Calculated properties

compound  symmetry  system  theory  remark  result
Cd1 Na2 Sn1  P63/mmc  r2SCAN-optimized geometry  LAK + Boltzmann transport with a constant mean free path  the same calculation in r2SCAN missed its lab check; its Fermi surface is small, so slight doping could change this greatly; so anisotropic that a polycrystal's value can lie far from the mean  ordinary weak-field Hall coefficient at 295 K (negative if electron-like) (field along a) -475 ×10⁻¹⁰ m³/C; ordinary weak-field Hall coefficient at 295 K (negative if electron-like) (field along c) 449 ×10⁻¹⁰ m³/C; ordinary weak-field Hall coefficient at 295 K (negative if electron-like) (averaged over directions) -167 ×10⁻¹⁰ m³/C
As2 Ni1 Zr2  P63/mmc  r2SCAN-optimized geometry  r2SCAN + Boltzmann transport with a constant mean free path  this method missed its lab check  ordinary weak-field Hall coefficient at 295 K (negative if electron-like) (field along a) -25.7 ×10⁻¹⁰ m³/C; ordinary weak-field Hall coefficient at 295 K (negative if electron-like) (field along c) -28.1 ×10⁻¹⁰ m³/C; ordinary weak-field Hall coefficient at 295 K (negative if electron-like) (averaged over directions) -26.5 ×10⁻¹⁰ m³/C
BaRu2Ge2  Fddd  r2SCAN structure, axes a < b < c  r2SCAN with spin–orbit coupling + Boltzmann transport with a constant mean free path  the same calculation in r2SCAN missed its lab check; the mean Hall coefficient's sign depends on the scattering that is assumed; so anisotropic that a polycrystal's value can lie far from the mean  ordinary weak-field Hall coefficient at 295 K (negative if electron-like) (field along a) 40.9 ×10⁻¹⁰ m³/C; ordinary weak-field Hall coefficient at 295 K (negative if electron-like) (field along b) -4.01 ×10⁻¹⁰ m³/C; ordinary weak-field Hall coefficient at 295 K (negative if electron-like) (field along c) -8.49 ×10⁻¹⁰ m³/C; ordinary weak-field Hall coefficient at 295 K (negative if electron-like) (averaged over directions) 9.48 ×10⁻¹⁰ m³/C
La7Pd3  P63mc  r2SCAN structure  PBEsol + Boltzmann transport with a constant relaxation time  the same calculation in r2SCAN missed its lab check on Hall coefficients for a constant mean free path  ordinary weak-field Hall coefficient at 295 K (negative if electron-like) (field along a) 3.25 ×10⁻¹⁰ m³/C; ordinary weak-field Hall coefficient at 295 K (negative if electron-like) (field along c) -11.3 ×10⁻¹⁰ m³/C; ordinary weak-field Hall coefficient at 295 K (negative if electron-like) (averaged over directions) -1.58 ×10⁻¹⁰ m³/C
Pd1 Sb2  Pa-3  r2SCAN-optimized geometry  PBEsol + Boltzmann transport with a constant mean free path  the same calculation in r2SCAN missed its lab check  ordinary weak-field Hall coefficient at 295 K (negative if electron-like) 5.16 ×10⁻¹⁰ m³/C
B4 Re1 Y1  Pbam  after r2SCAN structural relaxation, unit cell with c < a < b  r2SCAN + Boltzmann transport with a constant relaxation time  this method missed its lab check on Hall coefficients for a constant mean free path; the mean Hall coefficient's sign depends on the scattering that is assumed  ordinary weak-field Hall coefficient at 295 K (negative if electron-like) (field along a) 2.09 ×10⁻¹⁰ m³/C; ordinary weak-field Hall coefficient at 295 K (negative if electron-like) (field along b) 2.29 ×10⁻¹⁰ m³/C; ordinary weak-field Hall coefficient at 295 K (negative if electron-like) (field along c) 0.472 ×10⁻¹⁰ m³/C; ordinary weak-field Hall coefficient at 295 K (negative if electron-like) (averaged over directions) 1.62 ×10⁻¹⁰ m³/C
In1 Pb1 Rh3 S2  R-3m  r2SCAN-optimized geometry  HSE06 + Boltzmann transport with a constant mean free path  the same calculation in r2SCAN missed its lab check; a component's sign depends on the scattering that is assumed; so anisotropic that a polycrystal's value can lie far from the mean  ordinary weak-field Hall coefficient at 295 K (negative if electron-like) (field along a) 1.76 ×10⁻¹⁰ m³/C; ordinary weak-field Hall coefficient at 295 K (negative if electron-like) (field along c) -26.8 ×10⁻¹⁰ m³/C; ordinary weak-field Hall coefficient at 295 K (negative if electron-like) (averaged over directions) -7.76 ×10⁻¹⁰ m³/C
Al3 Ba3 Ga2  P63/mmc  r2SCAN-optimized geometry  HSE06 + Boltzmann transport with a constant relaxation time  the same calculation in r2SCAN missed its lab check on Hall coefficients for a constant mean free path; a component's sign depends on the scattering that is assumed  ordinary weak-field Hall coefficient at 295 K (negative if electron-like) (field along a) 5.65 ×10⁻¹⁰ m³/C; ordinary weak-field Hall coefficient at 295 K (negative if electron-like) (field along c) -6.01 ×10⁻¹⁰ m³/C; ordinary weak-field Hall coefficient at 295 K (negative if electron-like) (averaged over directions) 1.76 ×10⁻¹⁰ m³/C
Ge2 Re1  C2/m  r²SCAN geometry, b < c < a setting  PBEsol + Boltzmann transport with a constant relaxation time  the same calculation in r2SCAN missed its lab check on Hall coefficients for a constant mean free path; a component's sign depends on the scattering that is assumed; so anisotropic that a polycrystal's value can lie far from the mean  ordinary weak-field Hall coefficient at 295 K (negative if electron-like) (averaged over directions) 4.96 ×10⁻¹⁰ m³/C
Ge3 Li1 Sr2  Fddd  relaxed using the r2SCAN functional, a the shortest axis and c the longest  r2SCAN + Boltzmann transport with a constant mean free path  this method missed its lab check; its Fermi surface is small, so slight doping could change this greatly; the bands' parts of the mean Hall coefficient nearly cancel, so unequal scattering could change even its sign; so anisotropic that a polycrystal's value can lie far from the mean  ordinary weak-field Hall coefficient at 295 K (negative if electron-like) (field along a) 126 ×10⁻¹⁰ m³/C; ordinary weak-field Hall coefficient at 295 K (negative if electron-like) (field along b) 69.0 ×10⁻¹⁰ m³/C; ordinary weak-field Hall coefficient at 295 K (negative if electron-like) (field along c) -134 ×10⁻¹⁰ m³/C; ordinary weak-field Hall coefficient at 295 K (negative if electron-like) (averaged over directions) 20.2 ×10⁻¹⁰ m³/C
Lu4NiGa12  Im-3m  r2SCAN structure  HSE06 + Boltzmann transport with a constant relaxation time  the same calculation in r2SCAN missed its lab check on Hall coefficients for a constant mean free path; the mean Hall coefficient's sign depends on the scattering that is assumed  ordinary weak-field Hall coefficient at 295 K (negative if electron-like) -3.86 ×10⁻¹⁰ m³/C
antiperovskite Ni3InN  -  r2SCAN-optimized geometry  PBEsol + Boltzmann transport with a constant relaxation time  the same calculation in r2SCAN missed its lab check on Hall coefficients for a constant mean free path  ordinary weak-field Hall coefficient at 295 K (negative if electron-like) 7.74 ×10⁻¹⁰ m³/C
Hf1 Ru1 Si1  P-62m  r2SCAN-optimized geometry  LAK + Boltzmann transport with a constant mean free path  the same calculation in r2SCAN missed its lab check; so anisotropic that a polycrystal's value can lie far from the mean  ordinary weak-field Hall coefficient at 295 K (negative if electron-like) (field along a) -3.40 ×10⁻¹⁰ m³/C; ordinary weak-field Hall coefficient at 295 K (negative if electron-like) (field along c) -8.50 ×10⁻¹⁰ m³/C; ordinary weak-field Hall coefficient at 295 K (negative if electron-like) (averaged over directions) -5.10 ×10⁻¹⁰ m³/C
C14 WBe2  P63/mmc  r2SCAN structure  r2SCAN with spin–orbit coupling + Boltzmann transport with a constant relaxation time  the same calculation in r2SCAN missed its lab check on Hall coefficients for a constant mean free path; the mean Hall coefficient's sign depends on the scattering that is assumed  ordinary weak-field Hall coefficient at 295 K (negative if electron-like) (field along a) -3.50 ×10⁻¹⁰ m³/C; ordinary weak-field Hall coefficient at 295 K (negative if electron-like) (field along c) -2.17 ×10⁻¹⁰ m³/C; ordinary weak-field Hall coefficient at 295 K (negative if electron-like) (averaged over directions) -3.06 ×10⁻¹⁰ m³/C
B4 Mg1 Os3  Cmcm  relaxed using the r2SCAN functional, a the shortest axis and b the longest  r2SCAN with spin–orbit coupling + Boltzmann transport with a constant mean free path  the same calculation in r2SCAN missed its lab check; so anisotropic that a polycrystal's value can lie far from the mean  ordinary weak-field Hall coefficient at 295 K (negative if electron-like) (field along a) -2.31 ×10⁻¹⁰ m³/C; ordinary weak-field Hall coefficient at 295 K (negative if electron-like) (field along b) 2.05 ×10⁻¹⁰ m³/C; ordinary weak-field Hall coefficient at 295 K (negative if electron-like) (field along c) -1.33 ×10⁻¹⁰ m³/C; ordinary weak-field Hall coefficient at 295 K (negative if electron-like) (averaged over directions) -0.531 ×10⁻¹⁰ m³/C
Ni3Bi2S2  C2/m  r2SCAN structure, axes c < b < a  LAK + Boltzmann transport with a constant relaxation time  the same calculation in r2SCAN missed its lab check on Hall coefficients for a constant mean free path  ordinary weak-field Hall coefficient at 295 K (negative if electron-like) (averaged over directions) 3.81 ×10⁻¹⁰ m³/C
cubic BaPtAs  -  r2SCAN-optimized geometry  PBEsol + Boltzmann transport with a constant relaxation time  the same calculation in r2SCAN missed its lab check on Hall coefficients for a constant mean free path; without dispersion, so weakly bound layers or chains may lie too far apart; the mean Hall coefficient's sign depends on the scattering that is assumed  ordinary weak-field Hall coefficient at 295 K (negative if electron-like) 2.79 ×10⁻¹⁰ m³/C
Ag2 Ba1 Sn2  I4/mmm  r2SCAN-optimized geometry  PBEsol + Boltzmann transport with a constant relaxation time  the same calculation in r2SCAN missed its lab check on Hall coefficients for a constant mean free path  ordinary weak-field Hall coefficient at 295 K (negative if electron-like) (field along a) 2.56 ×10⁻¹⁰ m³/C; ordinary weak-field Hall coefficient at 295 K (negative if electron-like) (field along c) -0.149 ×10⁻¹⁰ m³/C; ordinary weak-field Hall coefficient at 295 K (negative if electron-like) (averaged over directions) 1.65 ×10⁻¹⁰ m³/C
ZrCl  R-3m  r2SCAN structure  r2SCAN with spin–orbit coupling + Boltzmann transport with a constant mean free path  the same calculation in r2SCAN missed its lab check; without dispersion, so weakly bound layers or chains may lie too far apart; the lattice has imaginary phonons at 295 K in one or more functionals; the mean Hall coefficient's sign depends on the scattering that is assumed; so anisotropic that a polycrystal's value can lie far from the mean; numerically unsure, as it hardly conducts in one direction  ordinary weak-field Hall coefficient at 295 K (negative if electron-like) (field along a) -156 ×10⁻¹⁰ m³/C; ordinary weak-field Hall coefficient at 295 K (negative if electron-like) (field along c) -27.4 ×10⁻¹⁰ m³/C; ordinary weak-field Hall coefficient at 295 K (negative if electron-like) (averaged over directions) -113 ×10⁻¹⁰ m³/C
Pt5AgSi  P4/mmm  r2SCAN structure  r2SCAN with spin–orbit coupling + Boltzmann transport with a constant mean free path  the same calculation in r2SCAN missed its lab check; the mean Hall coefficient's sign depends on the scattering that is assumed; may not be converged  ordinary weak-field Hall coefficient at 295 K (negative if electron-like) (field along a) 1.14 ×10⁻¹⁰ m³/C; ordinary weak-field Hall coefficient at 295 K (negative if electron-like) (field along c) 0.447 ×10⁻¹⁰ m³/C; ordinary weak-field Hall coefficient at 295 K (negative if electron-like) (averaged over directions) 0.908 ×10⁻¹⁰ m³/C
half-Heusler MgNiBi  -  -  r2SCAN + Boltzmann transport with electron-phonon scattering  this method missed its lab check on Hall coefficients for a constant mean free path  ordinary weak-field Hall coefficient at 295 K (negative if electron-like) 1.87 ×10⁻¹⁰ m³/C; phonon-limited Hall mobility at 295 K 19 cm²/(V s)
D0a Cu3Al  -  relaxed using the r2SCAN functional, a the shortest axis and b the longest  HSE06 + Boltzmann transport with a constant relaxation time  the same calculation in r2SCAN missed its lab check on Hall coefficients for a constant mean free path  ordinary weak-field Hall coefficient at 295 K (negative if electron-like) (field along a) 1.29 ×10⁻¹⁰ m³/C; ordinary weak-field Hall coefficient at 295 K (negative if electron-like) (field along b) 0.034 ×10⁻¹⁰ m³/C; ordinary weak-field Hall coefficient at 295 K (negative if electron-like) (field along c) 0.119 ×10⁻¹⁰ m³/C; ordinary weak-field Hall coefficient at 295 K (negative if electron-like) (averaged over directions) 0.482 ×10⁻¹⁰ m³/C
Ni5Ga3Sn2  Cmcm  r2SCAN structure, axes a < c < b  LAK + Boltzmann transport with a constant relaxation time  the same calculation in r2SCAN missed its lab check on Hall coefficients for a constant mean free path; so anisotropic that a polycrystal's value can lie far from the mean  ordinary weak-field Hall coefficient at 295 K (negative if electron-like) (field along a) 2.85 ×10⁻¹⁰ m³/C; ordinary weak-field Hall coefficient at 295 K (negative if electron-like) (field along b) 0.544 ×10⁻¹⁰ m³/C; ordinary weak-field Hall coefficient at 295 K (negative if electron-like) (field along c) 1.26 ×10⁻¹⁰ m³/C; ordinary weak-field Hall coefficient at 295 K (negative if electron-like) (averaged over directions) 1.55 ×10⁻¹⁰ m³/C
fluorite-type CoSi2  -  r2SCAN-optimized geometry  LAK + Boltzmann transport with a constant mean free path  the same calculation in r2SCAN missed its lab check  ordinary weak-field Hall coefficient at 295 K (negative if electron-like) 2.24 ×10⁻¹⁰ m³/C
Hg4 Pt1  Im-3m  r2SCAN-optimized geometry  PBEsol + Boltzmann transport with a constant relaxation time  the same calculation in r2SCAN missed its lab check on Hall coefficients for a constant mean free path  ordinary weak-field Hall coefficient at 295 K (negative if electron-like) 19.5 ×10⁻¹⁰ m³/C
ScRh3B  Pm-3m  r2SCAN structure  PBEsol + Boltzmann transport with a constant mean free path  the same calculation in r2SCAN missed its lab check  ordinary weak-field Hall coefficient at 295 K (negative if electron-like) 1.27 ×10⁻¹⁰ m³/C
Cu1 Sb3 Ti5  P63/mcm  r2SCAN-optimized geometry  LAK + Boltzmann transport with a constant relaxation time  the same calculation in r2SCAN missed its lab check on Hall coefficients for a constant mean free path; so anisotropic that a polycrystal's value can lie far from the mean  ordinary weak-field Hall coefficient at 295 K (negative if electron-like) (field along a) 6.96 ×10⁻¹⁰ m³/C; ordinary weak-field Hall coefficient at 295 K (negative if electron-like) (field along c) -17.1 ×10⁻¹⁰ m³/C; ordinary weak-field Hall coefficient at 295 K (negative if electron-like) (averaged over directions) -1.07 ×10⁻¹⁰ m³/C
Mg1 P1 Pt5  P4/mmm  r2SCAN-optimized geometry  r2SCAN with spin–orbit coupling + Boltzmann transport with a constant mean free path  the same calculation in r2SCAN missed its lab check  ordinary weak-field Hall coefficient at 295 K (negative if electron-like) (field along a) 6.06 ×10⁻¹⁰ m³/C; ordinary weak-field Hall coefficient at 295 K (negative if electron-like) (field along c) 1.85 ×10⁻¹⁰ m³/C; ordinary weak-field Hall coefficient at 295 K (negative if electron-like) (averaged over directions) 4.65 ×10⁻¹⁰ m³/C
L12 NbZn3  Pm-3m  r2SCAN-optimized geometry  r2SCAN with spin–orbit coupling + Boltzmann transport with a constant mean free path  the same calculation in r2SCAN missed its lab check; the mean Hall coefficient's sign depends on the scattering that is assumed  ordinary weak-field Hall coefficient at 295 K (negative if electron-like) 0.672 ×10⁻¹⁰ m³/C
Au1 In1 Lu1  P-62m  r2SCAN-optimized geometry  PBEsol + Boltzmann transport with a constant relaxation time  the same calculation in r2SCAN missed its lab check on Hall coefficients for a constant mean free path; so anisotropic that a polycrystal's value can lie far from the mean  ordinary weak-field Hall coefficient at 295 K (negative if electron-like) (field along a) 3.22 ×10⁻¹⁰ m³/C; ordinary weak-field Hall coefficient at 295 K (negative if electron-like) (field along c) 72.4 ×10⁻¹⁰ m³/C; ordinary weak-field Hall coefficient at 295 K (negative if electron-like) (averaged over directions) 26.3 ×10⁻¹⁰ m³/C
Al8 Mo3  C2/m  structure optimized with r2SCAN, axes chosen so that c > a > b  PBEsol + Boltzmann transport with a constant relaxation time  the same calculation in r2SCAN missed its lab check on Hall coefficients for a constant mean free path; its Fermi surface is small, so slight doping could change this greatly; it has a gap, or nearly one, in some functional, so may be no metal; a component's sign depends on the scattering that is assumed  ordinary weak-field Hall coefficient at 295 K (negative if electron-like) (averaged over directions) -458 ×10⁻¹⁰ m³/C
Al2 Ge2 Sr1  P-3m1  r2SCAN-optimized geometry  r2SCAN with spin–orbit coupling + Boltzmann transport with a constant mean free path  the same calculation in r2SCAN missed its lab check; its Fermi surface is small, so slight doping could change this greatly; it has a gap, or nearly one, in some functional, so may be no metal; the mean Hall coefficient's sign depends on the scattering that is assumed; so anisotropic that a polycrystal's value can lie far from the mean  ordinary weak-field Hall coefficient at 295 K (negative if electron-like) (field along a) -80.3 ×10⁻¹⁰ m³/C; ordinary weak-field Hall coefficient at 295 K (negative if electron-like) (field along c) -95.6 ×10⁻¹⁰ m³/C; ordinary weak-field Hall coefficient at 295 K (negative if electron-like) (averaged over directions) -85.4 ×10⁻¹⁰ m³/C